Simulation summary

Within GGA-PBEsol, TeMoN3F3 (#8) is found to have a D_calc of 3.217 g/cm³, an average distance from each atom to its closest neighbor of 1.670 Å and a conventional unit cell angle β of 110.6 °.
Ca3P2 (calcium phosphide) (#164) was studied in r²SCAN, where its D_calc equals 2.274 g/cm³, its average distance from each atom to its closest neighbor equals 2.877 Å, its lattice constant a equals 4.678 Å, its unit cell dimension c equals 7.019 Å and its mean first-shell distance at the Ca site equals 2.984 Å. In experiments on Ca3P2 (trigonal, R3m), the density is 2.51 g/cm³.